According to r2SCAN shifted to the HSE06 gap, orthorhombic Gd(SO<sub>4</sub>)F (gadolinium fluoride sulfate) [Pnma, No. 62] has a direct absorption edge (α = 1 μm⁻¹) of 8.03 eV, a calculated onset energy in excess of the band gap E<sub>g</sub> of 0.12 eV, a direct absorption edge (α = 10 μm⁻¹) of 8.18 eV, a direct optical absorption coefficient α at λ = 589 nm of 0.00 per μm and an ideal solar cell efficiency η (thickness L = 0.5 μm, direct absorption) of 0.0 %. According to r2SCAN+rVV10, rhombohedral MgY<sub>3</sub>Ca<sub>3</sub>Se<sub>8</sub> [R-3m, No. 166] has a formation energy per atom of -2.1 eV per atom. According to r²SCAN, rhombohedral AlZn<sub>3</sub>Nb<sub>2</sub> [R-3m, No. 166] has an EFG tensor eigenvalue V<sub>zz</sub> for Nb of 1.60 ×10²¹ V/m², an asymmetry parameter η of the Nb EFG tensor of 0.00, a magnitude of C<sub>Q</sub>(Nb) of 12.4 MHz, a highest-frequency Nb NQR line of 2.06 MHz, an EFG tensor eigenvalue V<sub>zz</sub> for Zn of 2.91 ×10²¹ V/m² and an asymmetry parameter η of the Zn EFG tensor of 0.02. At the r²SCAN level, orthorhombic InCu<sub>5</sub> [Cmmm, No. 65] shows an average interband ε₂ between 800 and 2500 nm of 9.1. At the r²SCAN level, monoclinic Sc<sub>5</sub>SeS<sub>5</sub> [C2/m, No. 12] shows a bulk modulus B of 86 GPa. According to r2SCAN+rVV10, monoclinic C<sub>10</sub>H<sub>14</sub>N<sub>2</sub>O<sub>4</sub>Se [P2<sub>1</sub>, No. 4] has an occupation n_2p per N atom of 3.1, a DOS-weighted average of E − E<sub>VBM</sub> over occupied N 2p states of -5.66 eV, an occupation n_4p per Se atom of 4.0 and a DOS-weighted average of E − E<sub>VBM</sub> over occupied Se 4p states of -1.64 eV. At the r²SCAN level, K4CoIr3S8 [R-3m] shows a r2SCAN band gap without spin-orbit coupling of 0.99 eV. At the r²SCAN level, HfPdAu [I4mm] shows a volume of 18 Å^3/atom. At the r²SCAN level, monoclinic NiZr<sub>2</sub>Ge [P2<sub>1</sub>/m, No. 11] shows a resistivity × MFP, worst axis of 22.6 ×10⁻¹⁶ Ω m². According to r²SCAN, CoPtB [Fdd2] has an EFG tensor eigenvalue V<sub>zz</sub> for Co of 4.35 ×10²¹ V/m², an asymmetry parameter η of the Co EFG tensor of 0.52, a magnitude of C<sub>Q</sub>(Co) of 44.1 MHz, a highest-frequency Co NQR line of 9.20 MHz, an EFG tensor eigenvalue V<sub>zz</sub> for B of -0.22 ×10²¹ V/m² and an asymmetry parameter η of the B EFG tensor of 0.70. At the HSE level, cubic AcLiFr<sub>2</sub>Cl<sub>6</sub> [Fm-3m, No. 225] shows a calculated E<sub>g</sub>^dir of 6.39 eV, a calculated E<sub>gap</sub> with SO coupling of 6.37 eV and a calculated E<sub>g</sub>^dir (with SOC) of 6.37 eV. According to r2SCAN+U, triclinic Fe<sub>3</sub>Ba<sub>2</sub>HP<sub>6</sub>O<sub>22</sub> [P-1, No. 2] has an electron m* (∥ a) of 15 m_e. At the r2SCAN+rVV10 level, orthorhombic CdBaK<sub>2</sub>As<sub>2</sub> [Pmc2<sub>1</sub>, No. 26] shows an average Bader volume of K of 22.8 Å3, an average Bader volume of Ba of 28.2 Å3, an average Bader volume of Cd of 25.1 Å3 and an average Bader volume of As of 40.9 Å3. According to r²SCAN, hexagonal Hf<sub>4</sub>SiC<sub>2</sub>S [P-6m2, No. 187] has an imaginary part of the interband dielectric function at 3 eV of 11 and an imaginary part of the interband dielectric function at 5 eV of 7.8. At the r2SCAN+rVV10 level, monoclinic AuPbAg<sub>2</sub>Br<sub>8</sub> [P2/m, No. 10] shows a calculated E<sub>g</sub> of 0.0 eV. At the r²SCAN level, trigonal RhAgSrF<sub>6</sub> [P312, No. 149] shows a volume of 16 Å^3/atom.